Computed values

formula	space group	system	method	remark	critical defect density n_c for a 10% loss of lattice thermal conductivity (LTC) at 300 K [cm⁻³]	critical defect density n_c for a 50% loss of lattice thermal conductivity (LTC) at 300 K [cm⁻³]
4H-SiC	P63mc	interstitial Cl, 4H polytype, charge +1, no free-carrier scattering, averaged over directions	HSE06 (partly with r2SCAN force constants) + T-matrix and Boltzmann transport	the same calculation in r2SCAN missed its lab check on dopants that give free carriers; the defect's scattering is probably a little low	3.9e+18	8.1e+19